First-principles data

When H2 adsorbed on TiN(111), with a full layer of O in the places of the next N, and H on one O in three, carrying the product of O-H* + RuO4 → O* and (RuO4·H)* (0.93 nm² cell) is calculated with RPBE//r²SCAN+rVV10 (remark: not checked against measurements; a structure isn't fully relaxed; includes a rearrangement of the surface; the adsorbed molecule has a nearly broken bond; the reference surface relaxed to a lower form), the non-dissociative adsorption energy (negative if bound) is -1.04 eV.
We ran RPBE//rev-vdW-DF2 on atomic Cl adsorbed on Al-terminated θ-CuAl2(001) precovered with 2.7 Al per nm² (1.46 nm² cell) (remark: the same calculation in rev-vdW-DF2 missed its lab check on clean surfaces) and found that its adsorption energy (negative values indicate binding) is -3.91 eV and its E_ads − E_ads(clean surface), positive if weaker is -0.33 eV.
When the gas-phase reaction Ir(MeCp)(chd) → IrH(chd) + cyclo[C(CH2)CHCHCHCH] (chd: 1,3-cyclohexadiene) is calculated with transition-state theory on r²SCAN-D4//PBE0-D3(BJ) with Lindemann falloff (remark: the same calculation in ωB97M-V missed its lab check on main-group rates; the saddle lies below the separated products; a bond opens before this saddle, over an unknown barrier), the log10 of the upper limit to the rate constant in s⁻¹ at 300 °C in 100 Pa of N2 is -12.8.
We ran r²SCAN+rVV10 on an F atom (in C4F5; bonded to C; F-C 1.31 Å; one of 2 alike) of reacted hexafluorobutadiene (split into C4F5 (on N) and F (on Si)) on amorphous Si3N4 with 4.3 NH2 and 4.3 NH per nm² (coverage 0.86 per nm²) (remark: one small patch, and a learned potential made the glass; the surface is metastable, as it has a lower form; other products may be lower) and found that its height along the surface normal, measured from the adsorbate-free slab's topmost heavy atom is 1.9 Å.
When a rearranged form of amorphous InGaZnO4 with OH, after replacing 6.9 OH per nm² by Cl (1.16 nm² cell) is calculated with r²SCAN+rVV10 (remark: a rebuilt layer, which a real surface needn't reach; one patch of a glass that a learned potential made), the mean net atomic charge (Bader) before modification, surface Zn that gains 2 added Cl neighbours is 1.34 e, the avg. Bader partial charge, surface Zn carrying 2 added Cl, after modification is 1.30 e, the mean Zn–O back-bond length before modification, for back bonds that stay intact, surface Zn bonded to 2 of the added Cl is 1.993 Å and the avg. Zn-O back bond length, modified surface, intact bonds, surface Zn with 2 added Cl is 1.987 Å.
When isolated Sn atom on substrate-free 1H-WSe2 single layer with a same-side Se vacancy pair on nearest-neighbour sites of the upper face (as-landed position, atom supplied from below) is calculated with r²SCAN+rVV10 (remark: this method missed its lab check), the h above the central plane of the sheet is -3.37 Å.
When interstitial H in amorphous Ga-Zn oxide (Ga:Zn = 5:1) (174-atom sample no. 5) is calculated with HISS (remark: a learned potential made the glass; not checked against measurements), the (+1/-1) CTL below the CBM (minimum-energy site for each charge, hydridic H only at -1) is 0.32 eV and the E_c − E(+1/-1), lowest-energy site for each charge state is 0.35 eV.
We ran HSE06 on r²SCAN geometries on an O atom (bonded to 1 In, 2 Ga and 1 Zn; 2.56 Å from the defect) at an O vacancy holding two H (charge 0; as two H on metals; the missing O was bonded to 2 Ga and 1 Zn; nearest metals Ga at 1.9 Å, Zn at 1.9 Å, Ga at 2.2 Å, Ga at 2.8 Å and In at 3.6 Å) in amorphous In-Ga-Zn-O (In:Ga:Zn = 2:1:1) (remark: such values missed their lab check; a learned potential made the glass; includes a lasting rearrangement of the glass; the sign means little, as η is near 1) and found that its C_Q (e²qQ/h) of ¹⁷O is 2.96 MHz.